Task: estimate the revPBE result for Li$_8$SnO$_6$ (space group R$\bar{3}$).
Answer: calculated energy band gap 4.2 eV

Q: What does GGA-PBE give for ordered Mg$_{0.5}$Hg$_{0.5}$Se (space group R3m) (-0.8% (0001) biaxial strain)?
A: The strain perpendicular to the (0001) plane is 0.675 %.

Q: What does r2SCAN meta-GGA give for Ti$_3$W$_3$Ir$_2$ (space group Pmm2) (+2.4% (001) biaxial strain)?
A: The lattice parameter a is 5.055 Å, the b-axis length is 5.162 Å, the cell length c is 4.907 Å, the theoretical density is 14.00 g/cm^3, the avg. NN distance r$_{NN}$ is 2.565 Å and the minimum distance from Ti to its nearest neighbors is 2.435 Å.

Q: What does GGA-PBEsol give for In$_3$AsSb$_2$ (space group P3m1) (remark: doubtful)?
A: The shear modulus (VRH average) is 21.43 GPa, the modulus of elasticity (Hill average) is 55.61 GPa, the elastic modulus C$_{11}$ is 76.86 GPa, the elastic modulus C$_{12}$ is 33.51 GPa, the elastic modulus C$_{13}$ is 25.06 GPa and the elastic modulus C$_{33}$ is 91.04 GPa.